Computed values

We ran r2SCAN+rVV10 on a surface Hf atom (bonded to 6 O; 1.7 Å below the adsorbate-free surface's top heavy atom) beside adsorbed atomic O on amine-functionalized monoclinic HfO2(001) bearing 3.8 bridging NH2 and 3.8 bridging OH groups per square nanometer (coverage 0.95 per nm²) (remark: the surface is metastable, as it has a lower form; at best metastable, as a reacted form is lower; a bond of the surface opens) and found that its smallest bonded Hf–O distance is 2.00 Å and its largest bond length d(Hf–O) is 2.23 Å.